DFT (r2SCAN) run on interstitial H near the interface of Si3N4 on the polar faces of Al0.25Ga0.75N, 1.4 Å into the amorphous Si3N4 from interface 1, the metal face, (0001), of Al0.25Ga0.75N against Si3N4, bonded to 1 N at charge +1, bonded to 1 Si at charge -1 (remark: one site in one model; shallow levels aren't counted; the defect moves or rebonds away from this site) finished: stable charge state at the VBM of Al0.25Ga0.75N = 1 e, stable defect charge state at E_F = E_C of Al0.25Ga0.75N = -1 e
HISS run on near-interface H_i at the Al0.25Ga0.75N(0001)/Al2O3 interface, 4.6 Å into the Al0.25Ga0.75N from interface 1, the Ga face, (0001), of Al0.25Ga0.75N against Al2O3, bonded to 1 N at charge +1, bonded to 1 Al + 2 Ga at charge -1 (remark: one site in one model; shallow levels aren't counted; its depth differs with its charge) finished: stable charge state at the VBM of Al0.25Ga0.75N = 1 e, stable defect charge state at E_F = E_C of Al0.25Ga0.75N = -1 e
HISS run on N dangling bond (backed by three Ga) near the interface of SiO2 on the polar faces of Al0.25Ga0.75N, 1.1 Å into the Al0.25Ga0.75N from interface 2, the N face, (000-1), of Al0.25Ga0.75N against SiO2 (remark: one site in one model; shallow levels aren't counted; the defect moves or rebonds away from this site) finished: stable charge state at the VBM of Al0.25Ga0.75N = 1 e, stable defect charge state at E_F = E_C of Al0.25Ga0.75N = -1 e